Simulation summary

When the reaction MoO2(acac)2* + H* → MoO2(acac)* + Hacac* on Mo(321) (Hacac: acetylacetone (enol), acac: acetylacetonate) is calculated with rev-vdW-DF2 (remark: this method missed its lab check; a lower path, on which other bonds change too, may exist; the barrier may be far too high, as the path may not begin at the reactant's lowest pose; only an estimate, as no saddle converged), the barrier height from the separately adsorbed reactants is 2.06 eV. We ran r2SCAN+rVV10 on the removal of one surface atom as SiBr4(g) on initially clean beta-Si3N4(10-10) after adsorption of 6.8 × 10¹⁴ HBr molecules/cm² (1.32 nm² surface cell) (remark: not checked against measurements; a rebuilt layer, which a real surface needn't reach; an upper bound) and found that its lowest-energy removal cost among the sites examined, any ligands taken off the surface is 2.13 eV.